First-principles data

AgInSe2 (R-3m), Sc substituting for Ag, 14.3% Sc by LDA → DOS within ~0.4 eV of E$_F$ 0.183 states/eV per atom
tetragonal FePd$_3$ (I4/mmm), Ni$_\text{Fe}$, substitution level 1/8 by PBEsol → DOS within ~0.4 eV of E$_F$ 0.984 states/eV per atom, spin polarization P close to the Fermi level -32.24 %, total spin moment m$_s$ of the cell 29.77 μB, maximum spin magnetic moment on a single atom 3.291 μB
Ba2CuN2 (I4/mmm) by vdW-DF3-opt1 → DOS within ~0.4 eV of E$_F$ 0.586 states/eV per atom
hexagonal Nb$_4$InGaB$_2$ (P$\bar{6}$m2) by OFR2 → DOS within ~0.4 eV of E$_F$ 0.336 states/eV per atom
K8Na3Tl13 (R-3m), Sr substituting for K (12-fold site), 1 in 8 by PBEsol → DOS within ~0.4 eV of E$_F$ 0.310 states/eV per atom
monoclinic Pt$_4$SSe$_5$Te$_2$ (Pm), neutral V$_\text{Pt}$ (next to 1 S, 3 Se and 2 Te), 24 atoms/cell by r²SCAN+D3(BJ) → DOS within ~0.4 eV of E$_F$ 0.297 states/eV per atom
tetragonal Sr$_2$Pd$_4$P$_3$Sb (P$\bar{4}$m2), Cd$_\text{Sb}$, substitution level 1/4 by WC → DOS within ~0.4 eV of E$_F$ 0.502 states/eV per atom
TaMoS3Se (P-3m1) by rMS-RPBEl → DOS within ~0.4 eV of E$_F$ 0.320 states/eV per atom
rhombohedral V$_4$Mo$_3$ (R$\bar{3}$m), neutral Vac$_\text{Mo}$ (next to 8 V), 28 atoms/cell by r²SCAN-L → DOS within ~0.4 eV of E$_F$ 1.006 states/eV per atom
cubic ScRuNiZn (F$\bar{4}$3m), Hf$_\text{Sc}$, substitution level 1/8 by HSE12s → DOS within ~0.4 eV of E$_F$ 0.377 states/eV per atom
monoclinic La$_2$AgSi (P2$_1$/m), neutral V$_\text{Ag}$, 32 atoms/cell by PBEsol → DOS within ~0.4 eV of E$_F$ 1.019 states/eV per atom
orthorhombic Ti$_2$VGe$_6$ (C222), neutral Vac$_\text{Ti}$, 36 atoms/cell by vdW-DF3-opt2 → DOS within ~0.4 eV of E$_F$ 0.474 states/eV per atom
Sr3Ni3Ga4 (R3m) by vdW-DF-cx (remark: doubtful: the average over energy may be far from the value at the Fermi level itself, and can even change the other way) → DOS within ~0.4 eV of E$_F$ 0.522 states/eV per atom
Nb2Al (I4/mcm) by PBEsol → DOS within ~0.4 eV of E$_F$ 0.725 states/eV per atom
cubic TiAl$_3$, Ir$_\text{Ti}$, dopant: Ir, 11.1% by PBEsol → DOS within ~0.4 eV of E$_F$ 0.511 states/eV per atom
trigonal Ti$_5$NbC$_2$N$_4$ (P3m1), neutral V$_\text{C}$ (site 1 of 2), 48 atoms/cell by r2SCAN (remark: doubtful: the cells may differ in a second way, such as a distortion that only some of them made, so their differences needn't come from the stated change) → DOS within ~0.4 eV of E$_F$ 0.354 states/eV per atom
Mg2ScTi3S8 (R-3m), neutral Ti vacancy, 28-atom cell by HSE06 → DOS within ~0.4 eV of E$_F$ 0.196 states/eV per atom
cubic Cu$_7$Al (Fm$\bar{3}$m), Pb$_\text{Al}$, substitution level 1/4 by HSE06 → DOS within ~0.4 eV of E$_F$ 0.214 states/eV per atom
rhombohedral MoAl$_5$ (R32) by LDA → DOS within ~0.4 eV of E$_F$ 0.265 states/eV per atom
PdNi5Se8 (I-4m2) by r2SCAN → DOS within ~0.4 eV of E$_F$ 0.573 states/eV per atom
Ti2W2N3 (I4/mmm) by HISS → DOS within ~0.4 eV of E$_F$ 0.244 states/eV per atom
tetragonal CrIr$_8$ (I4/mmm), Zn$_\text{Ir}$ (next to 1 Cr and 11 Ir), substitution level 1/24 by vdW-DF2 → DOS within ~0.4 eV of E$_F$ 0.925 states/eV per atom
SnGe11 (Pmm2), neutral Li interstitial, 24-atom cell by r2SCAN → DOS within ~0.4 eV of E$_F$ 0.205 states/eV per atom
tetragonal TiAu$_4$Zn$_3$ (P4/mmm), neutral V$_\text{Ti}$, 32 atoms/cell by PBEsol → DOS within ~0.4 eV of E$_F$ 0.496 states/eV per atom